Computed values

Crystal; Symmetry; Method; Result
TaNbVRh; P4mm; DFT-r2SCAN; "DOS at the Fermi level (SOC included) 0.71 per eV per atom; binding energy per atom relative to free atoms (SOC included) 6.24 eV/atom"
Y5Co2Au; I4/mcm, no. 140; DFT-r2SCAN; DOS at the Fermi level (SOC included) 0.78 per eV per atom
YSc3Hf; Pmma; DFT-r2SCAN; "DOS at the Fermi level (SOC included) 1.25 per eV per atom; binding energy per atom relative to free atoms (SOC included) 4.32 eV/atom"
UPTe; I4/mmm, no. 139; DFT-r2SCAN; DOS at the Fermi level (SOC included) 0.31 per eV per atom